At the MS0 level, GaAlB3N5 in R3m (-0.75% biaxial strain parallel to (0001)) shows a calculated band gap of 2.79 eV.
According to DFT-PBEsol, InGaAl2P4 in Cm (-3% biaxial strain parallel to (001)) has a static permittivity of 11.7.